Simulation summary

With PBEsol, we obtain for a film, in (110) orientation, of TaC (ca. 9 Å thick, outermost tantalum exchanged for hafnium) a work function of 3.40 eV.
Calculations on the (110) surface of Ge (Ia-3) (5.0 Å film, hydrogen-capped) with PW91 yield an electron affinity of 3.49 eV.
Calculations on the (110) surface of AgPb (Pm-3m) (15.5 Å film) with r2SCAN yield a density of states within about 0.2 eV of the Fermi level of 0.451 states/eV per atom.
Calculations on a (11-20) slab of Cd4As2S (#156) (slab thickness = 6.7 Å) with r2SCAN yield an electron affinity of 3.99 eV.
Calculations on a (010) slab of ZrPbS3 (#62) (slab thickness = 7.4 Å) with LDA yield an ionization potential of 6.13 eV.
With PBEsol, we obtain for Mo substituting for V in AuAlV2O7 (C2) (1 in 6) a substitution energy of 2.16 eV.
With PBE, we obtain for a (100) slab of CuNiCoMo (#119) (slab thickness = 3.6 Å) a surface energy of 2.04 J/m².
With HSE06@PBE, we obtain for a two-dimensional structure of GaInSSe (#160) (thickness of 2 layers) an electron affinity of 4.38 eV.
With revPBE, we obtain for rhombohedral perovskite GaLaO3 a formation energy of -2.64 eV per atom.
With PBEsol, we obtain for a (100) slab of Ag3Pd (#139) (slab thickness = 8.2 Å) a density of states within about 0.2 eV of the Fermi level of 0.294 states/eV per atom.
With rev-vdW-DF2, we obtain for a two-dimensional structure of CoFeTe2 (#115) (thickness of 3 layers) (remark: doubtful) a mean distance to the nearest neighbour of 2.465 Å, a height between the outermost atoms of 15.10 Å and a mean spacing of the layers of 5.967 Å.
Calculations on Zn3MgS2Se2 (#42) with PET-OMat-S+D3(BJ) (machine-learned potential) yield an energy of mixing from Zn2SSe and Mg2SSe in the P-4m2 structure of 8.137 meV/atom.
With optB88-vdW, we obtain for the (100) surface of WMoSi4 (C2/m) (3.9 Å film) a density of states within about 0.2 eV of the Fermi level of 1.125 states/eV per atom.
With BLYP, we obtain for a (100) slab of BiGa (#129) (slab thickness = 4.7 Å) a work function of 3.82 eV.
With LDA, we obtain for a neutral O vacancy defect (Vac(O)) (next to 2 Nb) in NbZrO4 (#115) (24-atom supercell) a density of states within about 0.4 eV of the Fermi level of 0.359 states/eV per atom.
Calculations on Cu2Bi2Al2S3Cl8 (P63/m) with LDA yield a calculated widest gap near the Fermi level of 1.240 eV and a calculated gap between filled and empty levels of 1.240 eV.